Computed values

1. Hf<sub>2</sub>BN in R3m: PBEsol, fully quasi-harmonic mean linear thermal expansion coefficient at room temperature (full QHA, PBEsol) 6.1 10⁻⁶/K
2. magnesium indium selenide in R-3m: r2SCAN+rVV10 formation energy per atom -0.91 eV/atom
3. TlBi2 in Cmmm: r2SCAN total magnetic moment per atom 0.00 μB per atom
4. sodium gold hydride NaAuH<sub>3</sub> in C2/m: r2SCAN computed E<sub>P</sub> at the smallest direct gap 7.69 eV
5. MgNiSn intermetallic in F-43m: r2SCAN total magnetic moment per atom 0.00 μB per atom
6. Ni2TiTe2 in R-3m: r2SCAN+rVV10 formation energy per atom -0.50 eV/atom
7. aluminum protactinium oxide AlPaO<sub>4</sub> in I4<sub>1</sub>/amd: r2SCAN total magnetic moment per atom 0.00 μB per atom
8. NaSbP<sub>2</sub>Se<sub>6</sub> in R3: r2SCAN+rVV10 volumetric mass density 4.32 g/cm3, energy relative to competing phases 6 meV/atom, cohesive energy per atom 3.12 eV/atom